DFT results

r2SCAN+U+rVV10 run on WMo7Br16Cl8 in Cm finished: bulk modulus = 14 GPa
r2SCAN run on Mg2TeO5 in C2/c finished: bulk modulus = 140 GPa
r2SCAN run on monoclinic Lu8Y7GaO16(O2)8 in Cm, No. 8 finished: bulk modulus = 159 GPa
r2SCAN+U run on orthorhombic BaCr2O4 in Pmmn, No. 59 finished: bulk modulus = 129 GPa